## Na2AgPS4 (I-4), on the lattice of Na2AgAsS4
B1WC results
computed smallest direct gap: 3.155 eV

## TaCu2 (Immm)
PET-OMat-S (machine-learned potential) results
remark: doubtful: it relaxed to a cell whose proportions differ from the given one's by over 8%
bulk modulus: 165 GPa

## Ti3CrN2 (Imma)
v2-sregTM results
computed band gap: 0.0 eV

## Rh7Sn3 (C2/m, No. 12), +1.5% axial strain in the [010] direction
MACE-MPA-0 (machine-learned potential) results
energy relative to the unstrained cell: 1.439 meV/atom
uniaxial stress, positive in tension: 1.940 GPa

## La6FeCoSn2 (I4mm)
PBEsol results
density of states within about 0.2 eV of the Fermi level: 0.684 states/eV per atom

## Ba2Au6AlTl5 (Pm)
HSE06 results
remark: doubtful: it includes the strain energy of another functional's geometry
formation energy: -0.4 eV/atom

## Ca6AlSnO2 (Fm-3m, No. 225), +3% biaxial strain parallel to (001)
PET-MAD-S 1.6 (machine-learned potential) results
energy relative to the unstrained cell: 13.05 meV/atom
mean in-plane stress, positive in tension: 2.894 GPa

## Fe7Ni2 (P-3m1, No. 164)
HISS results
remark: doubtful: the cells may be in different spin or electronic states, so their differences needn't come from the stated change
density of states within about 0.2 eV of the Fermi level: 0.196 states/eV per atom
spin polarisation near the Fermi level: 13.66 %
largest spin moment on one atom: 3.363 μB

## Zr6C (P-31m, No. 162)
MS2 results
density of states within about 0.2 eV of the Fermi level: 0.834 states/eV per atom

## Sn2Ge5Te7 (R-3m, No. 166), -2% axial strain in the [0001] direction
PBEsol results
volume: 27 Å³/atom

## Hf4GaS8 (F-43m)
r2SCAN results
Poisson's ratio (Hill average): 0.275
longitudinal speed of sound in a polycrystal: 3.695 km/s
transverse speed of sound in a polycrystal: 2.058 km/s
elastic Debye temperature: 244.8 K

## ordered Sr0.75Ca0.25S (P4/mmm, No. 123)
r2SCAN results
elastic constant C13: 19.80 GPa
elastic constant C33: 123.6 GPa
elastic constant C44: 29.01 GPa
Poisson's ratio (Hill average): 0.225
longitudinal speed of sound in a polycrystal: 5.532 km/s
transverse speed of sound in a polycrystal: 3.297 km/s

## Nb2PtCo3 (R-3m, No. 166)
PBEsol results
volume: 13 Å³/atom

## In6AsS4 (Cmcm)
r2SCAN results
remark: doubtful: it relaxed to a cell whose proportions differ from the given one's by over 8%
volume: 27 Å³/atom

## Li3AsS3Te (R3m, No. 160)
r2SCAN results
hole mass (harmonic mean over directions): 1.754 m_e

## Sc2CuS (Cmcm, No. 63)
r2SCAN results
density of states within about 0.2 eV of the Fermi level: 0.485 states/eV per atom